Formula & Space group & Functional & ⟨dNN⟩ for Se [Å] & ⟨dNN⟩ for S [Å] \\
\hline
Tl3AsSeS2 & No. 8 & DFT (PBEsol) & 2.451 & 2.258 \\